Calculations on BaB2Se6 (Cmce) with PBE yield a density of 4.42 g/cm³, an energy above competing phases of 3 meV/atom and a cohesive energy of 3.93 eV/atom.